Simulation summary

potassium tetrafluoroiodate(III) (KIF4) in No. 140 by HSE06 with spin-orbit coupling -> difference between the minimum direct gap and the fundamental gap (HSE06+SOC) 0.01 eV